Computed values

amorphous InGaZnO4 cooled from the melt at 3 K/ps, In atom (bonded to 6 O; 2.63 Å from the defect) at interstitial H (charge -1; as a hydroxyl; nearest metals Zn at 2.3 Å, Zn at 2.5 Å, In at 2.6 Å, In at 2.6 Å and Ga at 3.0 Å) by r2SCAN meta-GGA (remark: not checked against measurements; a learned potential made the glass; it may ionize in a larger cell; metals trap two of the electrons, and in HSE06 such forms are almost never as stable as charge +1; without the cell's charged background, about 0.2 eV higher per unit of positive charge; with the core hole its sign may differ) -> initial-state In 1s core-level binding energy shift relative to the In average in the defect-free film 0.36 eV, In 1s binding energy shift without final-state effects, relative to the same atom in the absence of the defect 0.20 eV